Calculated properties

PBEsol+DMFT gives VPd3Te8 [C2/m] (remark: not the ground state) a largest lasting moment of a d shell in the paramagnet of 2.216 μB and a largest instantaneous moment of a d shell of 2.663 μB.